r2SCAN+rVV10 predicts that the etch step (*Si)GeF3 + HCl(g) → *SiH + GeClF3(g) (HCl breaking the last Ge-Si back bond) on Si(111):H (1 H per top Si) (cell area 1.15 nm²) (remark: its k-points omit Γ, so the gap may be too wide) has a position of the slab's lowest empty electronic level after the step and loss of any gaseous product (vacuum level set to zero) of -3.62 eV. HSE06-D3(BJ)//r2SCAN+rVV10 gives the etch step (*O)Si(CH3)3 + H2O(g) → *OH + Si(CH3)3(OH)(g) (H2O breaking the last Si-O back bond) on hydroxylated α-cristobalite SiO2(101) (4.9 OH/nm², single silanols) (cell area 1.63 nm²) a position of the slab's lowest empty electronic level after the step and loss of any gaseous product (vacuum level set to zero) of -1.46 eV. r2SCAN+rVV10 predicts that the etch step (*Ge)3GeCl + HF(g) → (*Ge)3GeF + HCl(g) (HF replacing Cl) on Ge(111), with one Cl on each top Ge atom (1.25 nm² cell) (remark: its k-points omit Γ, so the gap may be too wide) has a position of the slab's lowest empty electronic level after the step and loss of any gaseous product (vacuum level set to zero) of -4.99 eV.